Calculated properties

PET-OMat-S (machine-learned potential) predicts that orthorhombic Zr2CSi [Pmn21, orthorhombic] (remark: doubtful: it relaxed to a cell whose proportions differ from the given one's by over 8%) has a Voigt–Reuss–Hill shear modulus of 59.93 GPa, a polycrystalline Young's modulus (Hill) of 151.5 GPa, a polycrystalline Poisson's ratio ν (Hill average) of 0.264, a longitudinal wave speed c_L in a polycrystal of 5.817 km s⁻¹, a shear sound speed (polycrystalline) of 3.294 km s⁻¹ and a Debye temperature (elastic) of 426.4 K.